| formula | symmetry | functional | volume per atom [A^3/atom] |
|---|---|---|---|
| trigonal manganese tungsten oxide (Mn$_2$WO$_6$) | P312 | r2SCAN+rVV10 | 10.6 |